Calculated properties

Formula; System; Theory; Remark; ΔBE(F 1s) vs. F bonded to B in BF₃(g) [eV]
bare monoclinic HfO2(001); "F atom (in BF2; bonded to B, and to Hf of the surface) of reacted BF3 (split into BF2 (on Hf and O) and F (on Hf)), coverage 0.95 per nm²"; PBEsol ΔSCF on r²SCAN+rVV10 geometries; "not checked against measurements; the surface is metastable, as it has a lower form; other products may be lower"; -2.79